DFT results

the H-transfer step from adsorbed (CH3)3CN to the Mo(110) surface, (CH3)3CN* → CH3C(CH2)(CH3)N* + H* was studied in harmonic transition-state theory on r²SCAN+rVV10//rev-vdW-DF2 (remark: the same calculation in rev-vdW-DF2 missed its lab check on barriers), where its log10 of the forward rate constant in s⁻¹ (200 °C) equals 4.6, its log10 of the forward rate constant in s⁻¹ (300 °C) equals 6.0, its log10 of the forward rate constant in s⁻¹ (400 °C) equals 7.0 and its log10 of the backward rate constant in s⁻¹ (300 °C, per site at unit coverages) equals 2.8.
The etch step (*O)3SiF + FNO(g) → (*O)2SiF2 + *ONO (FNO breaking the Si-O back bond) on amorphous SiO2 with a surface OH concentration of 4.1 × 10¹⁴ cm⁻² (Si site with initial bond lengths Si-F 1.58 Å and Si-O 1.60, 1.61, 1.63 Å, breaking the 1.60 Å bond, 1.45 nm² cell) was studied in HSE06-D3(BJ)//r²SCAN+rVV10 with a CCSD(T) cluster correction (remark: r2SCAN+rVV10 missed its lab check on barriers; a lower path may exist; one patch of a glass that a learned potential made; one site of one small amorphous model; the reference surface relaxed to a lower form; the surface is metastable, as it has a lower form), where its activation barrier (from the adsorbed state) equals 0.56 eV, its transition-state energy (relative to the separated reactants) equals 0.16 eV, its reverse barrier equals 0.11 eV and its overall barrier (largest rise from any state to a later one) equals 0.56 eV.
CHCHCHC adsorbed on the Al/Sc termination of Al3Sc(111) was studied in optB88-vdW//rev-vdW-DF2 (remark: the same calculation in rev-vdW-DF2 missed its lab check), where its formation energy (against CH4(g) and H2(g)) equals 4.17 eV.
The B_{Ga}–B_{Ga} complex in wurtzite GaN (charge +1, spin 1/2, about C1 symmetry, nucleus: Ga with 4 N at 1.93 to 1.99 Å, 4.36 Å from the atom with the most spin) was studied in r²SCAN on HSE06 geometries (remark: the isotropic part lacks core polarization; in a test radical the isotropic part was over 25% off the all-electron value), where its isotropic ⁶⁹Ga hyperfine coupling a equals 40.3 MHz and its axial ⁶⁹Ga hyperfine coupling b (A∥ = a + 2b) equals 8.28 MHz.
the gas-phase dissociative ionization e⁻ + BH2(OtBu) → BH2 + OtBu⁺ (rearranged) + 2 e⁻ was studied in B2GP-PLYP-D3(BJ)//ωB97X-D3(BJ) (remark: not checked against measurements), where its thermochemical threshold energy at 0 K equals 11.81 eV.
Si on Ga's site with added H near the interface of amorphous Al2O3 on amorphous InGa3Zn2O8 (2.0 Å into the amorphous InGa3Zn2O8 from interface 1) was studied in HISS (remark: one site in one model; the passivant doesn't stay bonded at the defect; its depth differs with its charge; not checked against measurements), where its passivation reaction energy (negative if exothermic) exchanging atoms with H2 molecules (Fermi level at mid-gap of amorphous InGa3Zn2O8) equals -1.77 eV.
Within rev-vdW-DF2, AlHCp adsorbed on Al-terminated γ-TiAl(110) is found to have a net Bader charge on the adsorbate of -0.80 e, a work function change on adsorption (one adsorbate per 1.37 nm²) of -0.28 eV and a highest harmonic wavenumber of the adsorbate of 3135 cm-1.
The Zn_{Ga}–N_{O} complex in ZnGaInO4 (P2/m) (Ga and Zn ordered in rows, charge +1, spin 1/2, on the O site with 2 Ga and 2 Zn at a mean 1.99 Å, about Cs symmetry, nucleus: Zn with 4 O at 1.98 to 2.20 Å and 1 N at 2.20 Å, 2.2 Å from the atom with the most spin, mean of 2 alike) was studied in DD-PBE0 on HSE06 geometries (remark: this charge is never the stable one; the isotropic part lacks core polarization), where its isotropic ⁶⁷Zn hyperfine coupling a equals 12.0 MHz and its axial ⁶⁷Zn hyperfine coupling b (A∥ = a + 2b) equals 3.73 MHz.